{"formula": "amorphous In-Ga oxide (In:Ga = 3:1)", "case": "In atom (with a share of the trapped electrons; neighbours O at 2.08, 2.12, 2.17, 2.26 and 2.28 Å; nearest metal In at 2.71 Å; 2.68 Å from the defect) at interstitial H (charge -1; as a hydroxyl; nearest metals In at 2.4 Å, Ga at 2.6 Å, In at 2.6 Å, In at 2.7 Å and In at 2.8 Å)", "xc": "r2SCAN ΔSCF", "remark": "not checked against measurements; a learned potential made the glass; it may ionize in a larger cell; metals trap two of the electrons, and in HSE06 such forms are almost never as stable as charge +1; without the cell's charged background, about 0.2 eV higher per unit of positive charge", "ΔEB(In 3d) with respect to the pristine-film In average [eV]": -0.73}
{"formula": "amorphous In-Ga oxide (In:Ga = 2:1)", "case": "metal atom (of those within 4 Å) whose 1s level changes most at interstitial H (charge +1)", "xc": "LAK ΔSCF on r2SCAN geometries", "remark": "not checked against measurements; a learned potential made the glass; without the cell's charged background, about 0.2 eV higher per unit of positive charge; some sites include a lasting rearrangement of the glass", "In 3d core-level shift (CLS) averaged over 19 In sites and referenced to the mean In binding energy in the defect-free film [eV]": 0.19, "minimum In 3d core-level shift (CLS) across 19 In sites, referenced to the mean In binding energy in the defect-free film [eV]": -0.24, "Eb(In 3d, highest of 19 In sites) − Eb(In 3d, defect-free film mean) [eV]": 0.53, "In 3d XPS binding-energy shift from the element's average in the defect-free film (mean over the 5 sites 5-fold coordinated by O) [eV]": 0.20, "In 3d XPS binding-energy shift from the element's average in the defect-free film (mean over the 14 sites 6-fold coordinated by O) [eV]": 0.19}
{"formula": "amorphous InGaZnO_x (In/Ga/Zn molar ratio 3/1/1)", "case": "In atom (neighbours O at 2.06, 2.07, 2.29, 2.40 and 2.49 Å; H at 1.83 Å; nearest metal Ga at 2.99 Å; 1.83 Å from the defect) at interstitial H (charge -1; as H on metal; nearest metals In at 1.8 Å, In at 2.3 Å, In at 2.7 Å, In at 3.0 Å and Ga at 3.2 Å)", "xc": "HSE06 ΔSCF on r2SCAN geometries", "remark": "not checked against measurements; a learned potential made the glass; usually not the lowest form at this charge; without the cell's charged background, about 0.2 eV higher per unit of positive charge", "ΔEB(In 3d) with respect to the pristine-film In average [eV]": -0.20}
{"formula": "amorphous InGaZnO_x (In/Ga/Zn molar ratio 4/1/1)", "case": "In atom (with a share of the trapped electrons; neighbours O at 2.19, 2.32, 2.33 and 2.62 Å; nearest metal In at 2.94 Å; 1.34 Å from the defect) at an O vacancy (charge 0; the missing O was bonded to 2 In and 1 Ga; nearest metals In at 1.3 Å, In at 1.9 Å, Ga at 2.6 Å, Zn at 3.1 Å and In at 3.9 Å)", "xc": "LAK ΔSCF on r2SCAN geometries", "remark": "not checked against measurements; a learned potential made the glass", "ΔEB(In 3d) with respect to the pristine-film In average [eV]": 0.10}
{"formula": "amorphous InGaZnO_x (In/Ga/Zn molar ratio 5/1/3)", "case": "metal with a share of the trapped electrons at an O vacancy (charge 0)", "xc": "r2SCAN ΔSCF", "remark": "not checked against measurements; a learned potential made the glass; some sites may ionize in a larger cell; some sites aren't minima in HSE06", "In 3d core-level shift (CLS) averaged over 22 In sites and referenced to the mean In binding energy in the defect-free film [eV]": -0.26, "minimum In 3d core-level shift (CLS) across 22 In sites, referenced to the mean In binding energy in the defect-free film [eV]": -0.69, "Eb(In 3d, highest of 22 In sites) − Eb(In 3d, defect-free film mean) [eV]": 0.15, "1σ width of the In 3d core-level shift (CLS) distribution for the 22 sites where that species is In [eV]": 0.24, "In 3d XPS binding-energy shift from the element's average in the defect-free film (mean over the 9 sites 4-fold coordinated by O) [eV]": -0.24}
{"formula": "zinc-blende InP", "sg": "F-43m", "case": "Se on P's site next to interstitial H, charge 0, atom: In with 1 H at 1.90 Å, 3 P at 2.54 Å and 1 Se at 3.13 Å, 1.9 Å from the defect", "xc": "PBEsol ΔSCF on r2SCAN geometries", "remark": "such values missed their lab check, which had only other elements; one k-point can split like atoms by about 0.3 eV", "In 3d binding energy shift with respect to the pristine bulk [eV]": -0.30}
{"formula": "amorphous ternary oxide containing indium and zinc in a mole ratio of 1 to 1", "case": "In atom (neighbours O at 2.12, 2.15, 2.15, 2.17 and 2.19 Å; nearest metal Zn at 3.26 Å), pristine, quenched model 7", "xc": "LAK ΔSCF on r2SCAN geometries", "remark": "not checked against measurements; a learned potential made the glass", "ΔEB(In 3d) with respect to the pristine-film In average [eV]": -0.15}
{"formula": "amorphous In-Zn oxide (In:Zn = 5:1)", "case": "In atom (with a share of the trapped electrons; neighbours O at 2.16, 2.16, 2.19 and 2.33 Å; nearest metal In at 2.93 Å; 1.87 Å from the defect) at an O vacancy (charge 0; the missing O was bonded to 3 In; nearest metals In at 1.5 Å, In at 1.9 Å, In at 2.7 Å, In at 2.8 Å and Zn at 2.9 Å)", "xc": "HSE06 ΔSCF on r2SCAN geometries", "remark": "not checked against measurements; a learned potential made the glass", "ΔEB(In 3d) with respect to the pristine-film In average [eV]": -0.08}